Calculated properties

Formula & Symmetry & Case & Theory & Remark & Result \\
\hline
one Ni atom on free-standing monolayer 1H-MoS2 with O in place of one S of the upper face & - & - & rev-vdW-DF2 on r2SCAN+rVV10 geometries & the same calculation in r2SCAN+rVV10 missed its lab check & binding energy at the most stable site, relative to the free atom (positive = bound) 3.41 eV; transition-state energy relative to the isolated atom, for passage through the sheet 0.78 eV; ΔE at the most stable site, relative to an adatom on the defect-free sheet 0.01 eV; energy at the through-sheet saddle point with respect to an adatom on the defect-free sheet 4.21 eV \\
initially clean bixbyite In$_2$O$_3$(111) after adsorption of 1.7 HF/nm² & - & 1.78 nm² cell & r2SCAN+rVV10 & - & vacuum-referenced valence-band maximum (VBM) of the slab -6.16 eV; E$_{LUMO}$ − E$_{vac}$ of the slab -4.76 eV \\
a rearranged form of bare β-Ga2O3(010), after replacing 0.7 O per nm² by 2 Cl each & - & 1.37 nm² cell & HSE06//r2SCAN+rVV10 & a rebuilt layer, which a real surface needn't reach & valence band maximum of the slab's upper half relative to vacuum -7.62 eV; LUMO energy of the top half of the slab with respect to the vacuum level -4.30 eV \\
wurtzite AlN with 4.17% Sr and 4.17% Sn on the cation sublattice & - & stress-free, one quasi-random Al44Sr2Sn2N48 cell, uniform polarization reversal through the layered hexagonal structure & HSE06 on r2SCAN+rVV10 geometries & not checked against measurements & transition-state energy for polarization switching, relative to the initial polar state 267.2 meV per formula unit \\
graphite(0001) surface & - & one impact of a neutral 30 eV Ar atom, incident along the normal, aimed at a point 0.1 Å from the highest C atom, on a line that passes 0.10 Å from C at the top and 1.36 Å from C at the top, slab at 0 K, depths below the host's highest atom, negative above it & r2SCAN molecular dynamics & one trajectory, not a mean & instantaneous projectile kinetic energy (t = 67.8 fs) 2.45 eV; instantaneous projectile kinetic energy (t = 83.1 fs) 5.30 eV; instantaneous projectile kinetic energy (t = 95.7 fs) 5.77 eV; instantaneous projectile kinetic energy (t = 108 fs) 5.79 eV \\
4H-silicon carbide & P6$_3$mc, #186 & Mg-on-Si substitution ($\mathrm{Mg_{Si}}$), 4H polytype, charge +1, spin 3/2, on the quasi-cubic site of Si, about C3v symmetry, nucleus: Mg with 4 C at 2.11 to 2.16 Å, part of the defect, 2.11 Å from the atom with the most spin & r2SCAN on HSE06 geometries & the isotropic part lacks core polarization & ²⁵Mg isotropic hyperfine coupling constant 6.09 MHz; anisotropic ²⁵Mg hyperfine coupling constant b (A∥ = a + 2b) 0.08 MHz \\
bare Mo(110) as against amorphous SiO$_2$ with 4.1 × 10¹⁴ OH/cm² & - & initial uptake of MoCl5 with no inhibitor, precursor at 10 Pa & transition-state theory on rev-vdW-DF2//r2SCAN+rVV10 (no better than guessing on published processes) & this method missed its lab check on sticking probabilities; first steps on ideal surfaces, not a film's selectivity; one patch of a glass that a learned potential made; the slab has a lower form; this approach missed its lab check on selectivity; uptake on Mo(110) may be too high; uptake on SiO2 may be too low & log10 of the uptake rate ratio of Mo(110) to SiO$_2$ at 250 °C 2.0; log10 of the uptake rate ratio of Mo(110) to SiO$_2$ at 400 °C 2.5; log10 of the uptake rate ratio of Mo(110) to SiO$_2$ at 550 °C 2.8 \\
InGaZnO$_4$ (amorphous, quench rate = 270 K/ps) & - & Zn atom (bonded to 4 O; 2.67 Å from the defect) at interstitial H (charge +1; as a hydroxyl; nearest metals In at 2.5 Å, Zn at 2.5 Å, Zn at 2.7 Å, Zn at 2.7 Å and In at 2.7 Å) & HSE06 on r2SCAN geometries & such values missed their lab check; a learned potential made the glass & C_Q(⁶⁷Zn) 26.0 MHz \\
Si-doped Σ3 (112)[1$\bar{1}$0] symmetric tilt grain boundary of fcc Al & - & one solute atom per 0.78 nm² & RPBE & the same calculation in r2SCAN missed its lab check & ΔE$_{seg}$ for the most stable segregation site, bulk Al substitutional reference (negative = attractive) -0.17 eV \\
clean RuAl(110) surface & - & Sn atom (bonded to 3 Cl, and to Ru of the surface) of intact adsorbed SnCl4, coverage 1.00 per nm² & r2SCAN ΔSCF on r2SCAN+rVV10 geometries & its lab check passed, but had no case like this; partly dissociated, with a bond stretched by over 18%; its calibration, in a metal, may not carry over; at best metastable, as a reacted form is lower & Sn 3d5/2 XPS peak position on a Fermi-referenced binding-energy scale calibrated with one measured line 485.88 eV \\
unsupported (101) nanosheet comprising 8 cationic layers of orthorhombic Pca21-HfO$_2$ & - & polar axis c, with 1 HCl taken up on each face per 36 Å² cell & one-shot HSE06 on r2SCAN+rVV10 orbitals and geometries & not checked against measurements & E(parent bulk) − E(monoclinic P21/c bulk) 71.9 meV per cation \\
bare Ru(0001) & - & methoxo(methyl)bis(methylcyclopentadienyl)hafnium adsorbed on a full inhibitor layer of aniline (bound by aniline → C6H6N* + ½ H2; 1.9 per nm²), less one molecule per cell,, 1.57 nm² cell & transition-state theory on rev-vdW-DF2//r2SCAN+rVV10 & not checked against measurements; with estimated vibrations & Arrhenius activation energy of molecular desorption at 250 °C 1.53 eV; log10[k$_{des}$,mol (s⁻¹)] at 150 °C 3.1; log10[k$_{des}$,mol (s⁻¹)] at 250 °C 6.6; log10[k$_{des}$,mol (s⁻¹)] at 350 °C 9.0 \\
gas-phase reaction Al(CH3CH(CH2)CH3)2(N(CH3)2) → Al(CH3CH(CH2)CH2)(CH3CH(CH2)CH3) + HN(CH3)2 & - & - & r2SCAN-D4//PBE0-D3(BJ) & not checked against measurements & enthalpy of reaction at 298 K 192.0 kJ/mol \\
platinum dialuminide & Fm$\bar{3}$m, #225 & missing Pt atom ($\mathrm{V_{Pt}}$) & r2SCAN meta-GGA & - & defect relaxation volume (96-site supercell) -3.8 Å3 \\
C vacancy near the interface of SiO2 on 4H-SiC(11-20) & - & 3.8 Å into the 4H-SiC from interface 2, at a site bonded to 4 Si, Fermi level at the VBM of 4H-SiC, against graphite & HISS & one site in one model; a nearby site is lower; a lower state of another sort isn't counted; not checked against measurements & defect formation energy E$_f$ for q = +1 3.29 eV \\
the reaction SiF3CH3* → SiF2CH3* + F* on Si-terminated C49-TiSi2(021) (axes a < c < b) & - & - & harmonic transition-state theory on r2SCAN+rVV10//rev-vdW-DF2 & the same calculation in rev-vdW-DF2 missed its lab check on barriers; DFT didn't follow the whole path & log10 of the rate constant of the forward reaction in s⁻¹ at 200 °C 4.5; log10 of the rate constant of the forward reaction in s⁻¹ at 300 °C 5.8; log10 of the rate constant of the forward reaction in s⁻¹ at 400 °C 6.6; log10 of the reverse reaction rate per site in s⁻¹ at unit coverages and 300 °C 3.1; reactive sticking coefficient at 300 °C (log10) -7.4 \\